Formula	Space group	Functional	Result
GaRuNiZr	F$\bar{4}$3m	r2SCAN	nearest-neighbour Ni–Ga distance 2.68 Å; nearest-neighbour Zr–Ni distance 2.68 Å; nearest-neighbour Zr–Ru distance 2.68 Å
InIr$_2$Si$_2$	I4/mmm	r2SCAN	reflectivity at 450 nm 50 %; reflectivity at 550 nm 41 %; reflectivity at 633 nm 43 %; reflectivity at 650 nm 44 %
BaTi$_3$B$_4$O$_{12}$	C2	r2SCAN+U	E$_{hull}$ 38 meV/atom; ρ 3.95 g/cm3
BiNi$_4$Sb$_{12}$	Im$\bar{3}$	r2SCAN	Ni-site V$_{zz}$ -1.98 ×10²¹ V/m²; Ni quadrupolar asymmetry parameter η$_Q$ 0.00; modulus of the nickel nuclear quadrupole coupling e²Qq/h 7.74 MHz; highest zero-field quadrupole resonance frequency of the Ni nuclei 3.87 MHz; Bi-site V$_{zz}$ 0.00 ×10²¹ V/m²; Sb-site V$_{zz}$ 11.2 ×10²¹ V/m²